First-principles data

formula; case; theory; remark; desorption energy of the etch product [eV]
fluorinated α-phase Al2O3(0001) with 10.2 F per square nanometre; reaction Al(SCH3)* + 2 F* → Al vacancy + AlF2(SCH3)(g) at a top Al atom (originally bonded to 3 F and 3 O), surface: rebuilt, cell area: 1.37 nm²; HSE06-D3(BJ)//r²SCAN+rVV10; "not checked against measurements; the surface has many rebuilt forms, and lower ones may exist"; 5.45
surface-fluorinated monoclinic HfO2(-111) (F coverage: 18.3 atoms/nm²); "reaction Hf(hfac)2* + 2 F* → Hf vacancy + HfF2(hfac)2(g) at a top Hf atom (originally bonded to 6 F; already out on the surface, 6.3 Å from its lattice site), surface: rebuilt, cell area: 1.31 nm²"; RPBE//r²SCAN+rVV10; "not checked against measurements; crowded by its periodic images; the surface has many rebuilt forms, and lower ones may exist; the surface is metastable, as it has a lower form"; -0.05
(01-12) surface of α-AlF3 at its hexacoordinate site; reaction Al(PMe3)2* + 3 F* → Al vacancy + AlF3(PMe3)2(g) at a top Al atom (originally bonded to 6 F), 1.92 nm² surface cell; ωB97M-V//r²SCAN+rVV10; "not checked against measurements; a state may be metastable"; 4.40